Calculated properties

Formula & Symmetry & System & Functional & Result & measured \\
\hline
monoclinic SbSBr & C2/m & - & revPBE0 & calculated widest gap near the Fermi level 2.865 eV; calculated gap between filled and empty levels 2.865 eV & SbSBr (Pnma): band gap = 2.2 eV (single crystal, photoconductivity spectrum) \\
MnFe4Co2Ni & I4/mmm & neutral Mn vacancy, 32-atom cell & r²SCAN & density of states within about 0.4 eV of the Fermi level 0.679 states/eV per atom; spin polarisation near the Fermi level -57.11 %; net spin moment of the cell 74.59 μB; largest spin moment on one atom 3.212 μB & - \\